First-principles data

PBE run on monoclinic Cd6Hg2MgZnTe10 (Pm), -2% biaxial strain parallel to (001) finished: length of lattice vector a = 7.891 Å, b lattice parameter = 4.560 Å, cell parameter along the c axis = 19.41 Å, theoretical density = 5.858 g/cm^3, mean nearest-neighbour (NN) spacing = 2.803 Å, minimum first-shell distance around Te = 2.689 Å
LDA run on monoclinic ZnSnO3 (zinc tin trioxide) (C2/m) finished: length of lattice vector a = 12.73 Å, b lattice parameter = 3.216 Å, cell parameter along the c axis = 5.984 Å, theoretical density = 6.485 g/cm^3, mean nearest-neighbour (NN) spacing = 1.939 Å, conventional unit cell angle β = 103.9 deg
PBE+U run on orthorhombic NaCoVO4 (Cmcm) finished: length of lattice vector a = 5.699 Å, b lattice parameter = 8.825 Å, cell parameter along the c axis = 6.899 Å
PBE run on monoclinic Cu2As2O7 (copper(II) pyroarsenate) (C2), +1% biaxial strain parallel to (100) (remark: not the ground state) finished: length of lattice vector a = 7.575 Å, b lattice parameter = 8.432 Å, cell parameter along the c axis = 5.074 Å, theoretical density = 4.362 g/cm^3, mean nearest-neighbour (NN) spacing = 1.747 Å, minimum first-shell distance around As = 1.684 Å; vs measured: unstrained Cu2As2O7 (monoclinic): density = 4.67 g/cm³
PBE run on Mg4LaNi (P-62m) finished: length of lattice vector a = 10.34 Å, cell parameter along the c axis = 4.398 Å
r2SCAN run on SiGe5N8 (Pm), -3% biaxial strain in the (001) plane finished: length of lattice vector a = 7.724 Å, b lattice parameter = 2.962 Å, cell parameter along the c axis = 8.058 Å, theoretical density = 5.158 g/cm^3, mean nearest-neighbour (NN) spacing = 1.784 Å, minimum first-shell distance around Si = 1.731 Å
PBE+D3(BJ) run on trigonal W4S7Te (P3m1), under uniaxial strain of +3% in the [11-20] direction finished: length of lattice vector a = 3.203 Å, cell parameter along the c axis = 24.57 Å, theoretical density = 8.129 g/cm^3, mean nearest-neighbour (NN) spacing = 2.429 Å, minimum first-shell distance around W = 2.394 Å, maximum first-shell bond length around tungsten = 2.714 Å
PBEsol run on hexagonal close-packed technetium finished: length of lattice vector a = 2.722 Å, cell parameter along the c axis = 4.355 Å, theoretical density = 11.63 g/cm^3, mean nearest-neighbour (NN) spacing = 2.685 Å, minimum first-shell distance around Tc = 2.685 Å, maximum first-shell bond length around technetium = 2.722 Å; vs measured: a = 2.738, c = 4.393 Å (hcp (Mg type), 298 K), density = 11.5 g/cm³ (hex)
PBE+U run on Sr2Y2Fe4O11 (Cmmm) finished: length of lattice vector a = 7.893 Å, b lattice parameter = 15.45 Å, cell parameter along the c axis = 3.855 Å
PBE run on rhombohedral Pb5C3Ge2 (R3m), under an applied pressure of 3 GPa finished: length of lattice vector a = 3.682 Å, cell parameter along the c axis = 57.76 Å, theoretical density = 8.944 g/cm^3, mean nearest-neighbour (NN) spacing = 2.466 Å, minimum first-shell distance around Pb = 2.272 Å, maximum first-shell bond length around lead = 3.020 Å
PBE+D3(BJ) run on trigonal W2Mo2S3Se5 (P3m1), +0.8% biaxial strain parallel to (0001) finished: length of lattice vector a = 3.257 Å, cell parameter along the c axis = 24.91 Å, theoretical density = 7.623 g/cm^3, mean nearest-neighbour (NN) spacing = 2.475 Å, minimum first-shell distance around W = 2.421 Å, maximum first-shell bond length around tungsten = 2.540 Å
PBEsol run on orthorhombic Ta3SbO10 (Pmm2) finished: length of lattice vector a = 3.853 Å, b lattice parameter = 3.853 Å, cell parameter along the c axis = 13.03 Å, theoretical density = 7.080 g/cm^3, mean nearest-neighbour (NN) spacing = 1.933 Å, minimum first-shell distance around O = 1.869 Å